Calculated properties

Compound, Symmetry, Case, Method, Result
Na2ThF6, P-31m, -, PET-MAD-S 1.6 (machine-learned potential), bulk modulus K 40 GPa
LaB7C, P-6m2, -, MACE-MPA-0 (machine-learned potential), maximum zone-centre vibrational frequency of the computational cell 1032 cm^-1
scandium hafnium germanide (ScHfGe4), Amm2, "(110) surface plane, 8.0 Å thin film", hybrid DFT (HSE06), calculated electronic band gap 0.0 eV
cobalt platinum nickel silicide (CoPt2Ni2Si4), -, "thin film exposing the (11-20) face, ca. 8 Å thick, outermost cobalt exchanged for iridium", N12, calculated electronic band gap 0.0 eV
Ca-Pd compound Ca3Pd, -, "thin film exposing the (010) face, ca. 10 Å thick, outermost calcium exchanged for barium", DFT-PBEsol, average distance from each atom to its closest neighbor 2.935 angstrom; vertical distance between the top and bottom atoms 8.842 angstrom; distance from a substituted site to the nearest host atom in the film 3.056 angstrom
Sr-Mg-Zn-In compound SrMg2Zn2In2, R-3m, -, DFT (r2SCAN), D(E) averaged from about 0.4 eV below to about 0.4 eV above EF 0.281 states/eV per atom
hafnium zirconium titanium nitride (HfZr2TiN4), P3m1, -, r2SCAN-L, D(E) averaged from about 0.4 eV below to about 0.4 eV above EF 0.300 states/eV per atom
Ti-Pd-Cu compound TiPd7Cu4, P-3m1, -, BEEF-vdW, D(E) averaged from about 0.4 eV below to about 0.4 eV above EF 0.635 states/eV per atom
Ba6PtS5, C2/m, -, hybrid DFT (HSE06), calculated minimum direct band gap 3.359 eV
K3Cl2I, P-3m1, "(11-20) surface plane, 4.6 Å thin film", HLE16, IP 6.6 eV
η-Fe5Si3, -, "Mo substituting for Si, 1 in every 12 substituted", DFT-PBEsol, ΔE_sub 2.8 eV
In8N3As5, I-4m2, "neutral missing As atom (site 1 of 2), 32 atoms/cell", DFT (r2SCAN), mean outward relaxation of the nearest neighbours around the defect -0.098 angstrom; max. displacement of host atoms 0.495 angstrom